DFT results

Formula & Symmetry & System & Theory & Remark & Result \\
\hline
double perovskite LiLa2NbO6 & - & +2.4% (001) biaxial strain & hybrid DFT (HSE06) & - & volume 13 Å³/atom \\
C5H10N10O2 & P-1 & at 1 GPa & rVV10 & doubtful & electron band mass 5.56 mₑ \\
TaMo2C2 & R-3m & - & SevenNet-l3i5 (machine-learned potential) & - & c44 110.3 GPa; VRH Poisson's ratio 0.343; longitudinal wave speed c_L in a polycrystal 6.250 km/s; transverse sound velocity v_t of the polycrystalline aggregate 3.054 km/s; θ_D from the mean sound velocity 443.5 K \\
CdAuP & P63/mmc & fixed CaAuP cell & HSEsol & - & computed bandgap energy 0.0 eV \\
CdMnTe2 & Cm & +1% biaxial strain in the (001) plane & DFT (r2SCAN) & - & maximum first-shell Te–neighbour separation r_max 2.845 Å; ε_zz (z normal to the (001) plane) -0.938 % \\
LaMoAl4 & Pmma & - & PET-OMat-S (machine-learned potential) & - & volume 20 Å³/atom \\
Ba4As2O & I4mm & - & MACE-MPA-0 (machine-learned potential) & - & incompressibility 34 GPa \\
Cd3Hg5O8 & P1 & at 6 GPa & evGW0@PBEsol & - & computed E_g^dir 1.385 eV \\
C8O4Se2 & Pca21 & - & rVV10 & - & electron band mass 2.54 mₑ \\
In6Al2O & Fm-3m & - & PBEsol+SOC & - & average DOS within approximately ±0.2 eV of the Fermi level 0.470 states/eV per atom \\
CoNi2Se4 & C2/m & +0.5% biaxial strain in the (010) plane & DFT (r2SCAN) & - & maximum first-shell Co–neighbour separation r_max 2.776 Å; ε_zz (z normal to the (010) plane) -0.456 % \\
ZrCo2Al & Fm-3m & - & DFT-PBEsol & - & E_f -0.5 eV atom⁻¹ \\